Computed values

With HISS, we obtain for Bi on Hf's site in monoclinic HfO2 (P21/c) (net spin 0 μB at charge +1 and 1 μB at charge 0) (remark: one charge is never the lowest (negative U); such values missed their lab check) a relaxation energy (charge +1, from the geometry of charge 0) of 1.20 eV, a Huang Rhys factor (charge +1, from the geometry of charge 0) of 20, an effective phonon energy (charge +1, along the +1/0 configuration coordinate) of 56 meV, a relaxation energy (charge 0, from the geometry of charge +1) of 1.31 eV, a Huang Rhys factor (charge 0, from the geometry of charge +1) of 23 and an effective phonon energy (charge 0, along the +1/0 configuration coordinate) of 53 meV.

With rev-vdW-DF2, we obtain for Mo(CH₃)Cl₄* on Mo(321) (remark: some starts fell apart, so it may be short-lived) a shortest bond from adsorbate Mo to surface Mo of 2.56 Å, a shortest bond from adsorbate Cl to surface Mo of 2.40 Å, a Mo-C bond length within the adsorbate of 2.20 Å, a C-H bond length within the adsorbate of 1.10 Å and a longest Mo-Cl bond length within the adsorbate of 2.66 Å.

Calculations on the reaction O-H* + Hf(NMe2)4 → O-Hf(NMe2)3* + HNMe2 (Hf(NMe2)4 = tetrakis(dimethylamido)hafnium) at a full inhibitor layer of tris(dimethylamino)(methyl)silane (bound by SiMe(NMe2)3 + H* → SiC5H15N2* + C2H7N; 1.4 per nm²), less one molecule per cell, on a-SiO₂ with a surface OH coverage of 4.1 per nm² (1.45 nm² cell, gas at 10 Pa) with transition-state theory on HSE06-D3(BJ)//r²SCAN+rVV10 (remark: not checked against measurements; an upper limit; one patch of a glass that a learned potential made; the slab has a lower form; with estimated vibrations) yield a log10 of the reaction probability per collision (250 °C) of 0.0.

With r²SCAN+rVV10, we obtain for the reaction In-O + H2O → In-OH + H-O of one molecule with one In-O bond in amorphous InGaZnO4 (at one 2.09 Å bond picked as typical, with the attacked In bonded to 5 O, and the leaving O to 1 Ga, 1 Zn and 1 In at angles of 102° and 137° to the bond) (remark: this method missed its lab check on reaction energies; a learned potential made the glass; other bonds change too; the search is unsure in glasses with a metal; the attacked bond doesn't fully break; the search may have missed a lower form) a free energy of reaction (each gas at 1 bar, 25 °C) of 1.59 eV, a free energy of reaction (each gas at 1 bar, 400 °C) of 2.24 eV and a free energy of reaction (each gas at 1 bar, 900 °C) of 3.07 eV.

Calculations on loss of the cyclic CH₂CHCHCHCHCH ligand from adsorbed Ru(cyclo-CH₂CHCHCHCHCH) to the Ru(101̄5) surface, leaving Ru* with rev-vdW-DF2 (remark: this method puts whole depositions too far uphill) yield a reaction energy (each species adsorbed separately) of 0.04 eV.

Calculations on the gas-phase ion-pair formation e⁻ + AlEt3 → AlEt2⁺ + C2H5⁻ + e⁻ with r²SCAN-D4//ωB97X-D3(BJ) (remark: not checked against measurements) yield a thermochemical threshold energy at 0 K of 9.55 eV.

With r²SCAN-D4//PBE0-D3(BJ), we obtain for the gas-phase reaction SiMe3(NEt2) → SiMe3(NHEt) + C2H4 (remark: not checked against measurements) an activation enthalpy at 298 K (one step) of 267.4 kJ/mol.

With a collision-limit estimate on CCSD(T)//PBE0-D3(BJ), we obtain for the gas-phase reaction TiH4 → TiH3 + H (remark: not checked against measurements) a log10 of an upper bound on the high-pressure rate constant in s⁻¹ (200 °C) of -8.9, a log10 of an upper bound on the high-pressure rate constant in s⁻¹ (300 °C) of -4.4 and a log10 of an upper bound on the high-pressure rate constant in s⁻¹ (400 °C) of -1.2.

Calculations on the RuFCl + F channel of gas-phase RuF₂Cl dissociation with CCSD(T)//ωB97X-D3(BJ) (remark: not checked against measurements) yield a bond dissociation energy at 0 K of 3.32 eV.

With rev-vdW-DF2//r²SCAN+rVV10, we obtain for the removal of one surface atom as SiCl(g) on OH/H-terminated Si(100)-(2×1), one OH and one H per dimer with the OH all on one side of the row, with 2.5 OH per nm² replaced by Cl (1.18 nm² cell) (remark: not checked against measurements; an upper bound) a removal energy (at the easiest site found, with any ligands taken from the surface) of 5.74 eV.

With ωB97M-V/C-PCM//B3LYP-D4, we obtain for HF₂⁻-mediated Si–Ge bond breaking with NH₄⁺ participation in the SiGe model compound Si(GeH₃)(OH)₂-GeH₃ in water (3 further explicit waters, etchant at 1 mol/L, its parts already together, associative path) (remark: this method missed its lab check; the change with temperature is unreliable; ωB97M-V's barriers for Ge and SiGe are far above those from measured etch rates) a log10 of the Eyring rate per bond in s⁻¹ (80 °C, 1 mol/L of preassociated etchant) of 4.0.

Calculations on Mo(CO)6 adsorbed on a full inhibitor layer of trichloro(propyl)silane (bound by Si(nPr)Cl3 + H* → SiC3H7Cl2* + HCl; 2.6 per nm²), less one molecule per cell, on amorphous Si3N4 with 4.3 NH2 and 4.3 NH per nm² (1.16 nm² cell, gas at 10 Pa) with transition-state theory on ωB97M-V//r²SCAN+rVV10 (remark: not checked against measurements; one patch of a glass that a learned potential made; the slab has a lower form; with estimated vibrations) yield a log10 of the equilibrium fractional coverage by the intact molecule, ignoring reactions (250 °C) of -7.8.